Computed values

NaMnAsO4 (space group #62); r2SCAN+U; total magnetic moment per atom 0.00 μ_B/atom
Ba2CuGa (space group #160); DFT (LDA); total magnetic moment per atom 0.00 μ_B/atom
ordered Hg0.5Zn0.5Se (space group #160); r2SCAN+rVV10; total magnetic moment per atom 0.00 μ_B/atom
CuNi2O4 (space group #227); DFT (r2SCAN); total magnetic moment per atom 0.14 μ_B/atom
Ti6Sn2C (space group Fm-3m); DFT (r2SCAN); total magnetic moment per atom 0.00 μ_B/atom
Zn2Ni3SbO8 (space group #166); DFT (r2SCAN); total magnetic moment per atom 0.00 μ_B/atom
Ca10InNb5O24 (space group #2); hybrid DFT (HSE06); total magnetic moment per atom 0.00 μ_B/atom
Nb3Al (space group P63/mmc); DFT (r2SCAN); total magnetic moment per atom 0.00 μ_B/atom
gamma-LiFeO2; r2SCAN+U; total magnetic moment per atom 0.00 μ_B/atom
Er3TlS (space group Pnma); DFT (r2SCAN) (remark: 4f moments left out; the magnetic order is undecided); total magnetic moment per atom 0.15 μ_B/atom
MnAlSi (space group #107); DFT (r2SCAN); total magnetic moment per atom 0.00 μ_B/atom
Gd2Co5B4 (space group Fmmm); DFT (r2SCAN) (remark: the magnetic order is undecided); total magnetic moment per atom 1.24 μ_B/atom